According to r2SCAN+rVV10, Cr substituting for Li (site 1 of 2) in hexagonal LiO (space group P63/mmc) (1 in 36) has an energy of substitution of 1.41 eV.
According to PBEsol, Ag substituting for Ge in hexagonal Mn3Ge (space group P63/mmc) (1 in 6) has an energy of substitution of 2.46 eV.
At the PBEsol level, Te substituting for Bi in CsNa2Bi (space group P-3m1) (1 in 8) shows an energy of substitution of -1.02 eV.
According to r²SCAN, Bi_As (next to 4 Y and 2 Zr) in Y3ZrAs4 (space group Cmmm, orthorhombic) (1 in every 16 substituted) has an energy of substitution of 1.92 eV.
According to PBEsol, Te_P in Al4N3P (space group P3m1, trigonal) (1 in every 4 substituted) has an energy of substitution of 1.84 eV.
At the PBEsol level, N_O in Hf3O (space group P6_322, hexagonal) (1 in every 6 substituted) shows an energy of substitution of 1.49 eV.
According to r²SCAN, Tl substituting for In in Zr2InSn (space group P4/mmm) (1 in 8) has an energy of substitution of 0.56 eV.
At the PBEsol level, Sc substituting for Y (next to 3 As and 3 Te) in Y3AsTe2 (space group P-3m1) (1 in 12) shows an energy of substitution of 0.52 eV.
According to r²SCAN, Ge substituting for In (site 2 of 4) in InGaN2 (space group Cm) (1 in 8) has an energy of substitution of 0.69 eV.
At the r²SCAN level, Li_In in InN (1 in every 18 substituted) shows an energy of substitution of 2.97 eV.
According to HSE06, Hg_Ga in CaZn3Ga (space group I4mm, tetragonal) (1 in every 5 substituted) (remark: doubtful: it includes the strain energy of another functional's geometry) has an energy of substitution of 0.23 eV.
According to r²SCAN, Sb_As in Sc4AsSe3 (space group I4/mmm, tetragonal) (1 in every 4 substituted) has an energy of substitution of 1.37 eV.
According to r²SCAN, In_Al in V2Ir3Al (space group P4/mmm, tetragonal) (1 in every 4 substituted) has an energy of substitution of 2.45 eV.
According to r²SCAN, Ca_Ba in Ba2LaNbO6 (space group C2/m, monoclinic) (1 in every 6 substituted) has an energy of substitution of 0.47 eV.
At the r2SCAN+D3(BJ) level, F substituting for O (site 1 of 3) in Ca2AlTaO6 (space group P21/c) (1 in 24) shows an energy of substitution of 1.54 eV.
At the PET-OMat-S (machine-learned potential) level, Si_In (next to 11 Ag and 1 In) in Ag13In3 (space group Amm2, orthorhombic) (1 in every 6 substituted) shows an energy of substitution of 0.99 eV.
At the PET-OMat-S (machine-learned potential) level, La substituting for Sr in Sr2RuAlO6 (space group Fm-3m) (1 in 8) (remark: not the ground state) shows an energy of substitution of -2.17 eV.
According to MACE-MPA-0 (machine-learned potential), Ru_Rh in Y2Ir3Rh (space group R-3m, rhombohedral) (1 in every 4 substituted) has an energy of substitution of 0.61 eV.
According to PET-OMat-S (machine-learned potential), W substituting for Sc in Sc3RuGa3Ge2 (space group P31m) (1 in 9) has an energy of substitution of 3.25 eV.
According to r2SCAN+D3(BJ), Hf_Ta (site 1 of 2) in 1T'-TaTe2 (1 in every 9 substituted) has an energy of substitution of -1.09 eV.
According to r2SCAN+SOC, In_Nb (6-fold site) in Nb3B2 (space group P4/mbm, tetragonal) (1 in every 18 substituted) (remark: doubtful: it includes the strain energy of another functional's geometry) has an energy of substitution of 4.11 eV.
According to HSE06, Sb_Se (site 2 of 3) in a sheet of PtSSe (1 in every 9 substituted) (remark: doubtful: it includes the strain energy of another functional's geometry) has an energy of substitution of 1.19 eV.
At the PBEsol level, Ni substituting for Cu (14-fold site) in Cu17In2 (space group R-3m) (1 in 34) shows an energy of substitution of 0.01 eV.
According to r2SCAN+SOC, Ga_Hg in ordered Cd0.5Hg0.5S0.5Te0.5 (space group I2_12_12_1, orthorhombic) (1 in every 8 substituted) (remark: doubtful: it includes the strain energy of another functional's geometry) has an energy of substitution of -0.12 eV.